DFT results

We ran r²SCAN on Cu2CdSiO4 (C2/m) (on the lattice of Cu2ZnSiO4) (remark: without LO-TO splitting) and found that its highest zone-center phonon is 836 cm-1.

When rhombohedral CaHfN$_2$ (R$\bar{3}$m) is calculated with GGA-PBEsol, the density of states within about 0.2 eV of the Fermi level is 0.508 states/eV per atom and the mean Fermi velocity is 3.158 10⁵ m/s.

When Ca2Ir2GaSi (P4mm) is calculated with r²SCAN, the lattice constant a is 4.200 Å, the lattice constant c is 6.924 Å, the density is 7.647 g/cm³, the mean distance to the nearest neighbour is 2.639 Å and the mean distance from Ir to its 4 nearest neighbours is 2.470 Å.

We ran LDA on monoclinic PtAg$_3$ (C2/m) and found that its lowest optical phonon at the zone centre (negative if imaginary) is 82.67 cm⁻¹.